DFT results

[r²SCAN] ZrTi3N3 (R3m), (01-15) surface: surface formation energy = 1.78 J m-2
[phonons alone in r2SCAN, at 300 K] MgZn2-type Li2Ca, spin-orbit: if heavy: phonon-limited electrical resistivity at 300 K (r2SCAN, including any spin-orbit correction) = 8.98 μΩ cm, electron λ_mfp (300 K, r2SCAN, any SOC correction applied) = 15.8 nm